First-principles data

phenacite-type zinc orthogermanate, -3% uniaxial strain parallel to [0001] by DFT (PBEsol) -> lowest zone-center optical phonon frequency (negative if imaginary) 61.48 cm⁻¹
Zn3Al2S5Se (R3, No. 146) by r2SCAN+rVV10 -> conduction-band effective mass 0.23 m₀
Fe4Pt3Pd (Pmmm, No. 47) by DFT (PBEsol) -> bulk modulus B 223 GPa
LaFeSi (P4/nmm, No. 129), (100)-plane biaxial strain: -1.5% by r2SCAN+SOC -> volume 19.6 Å³ per atom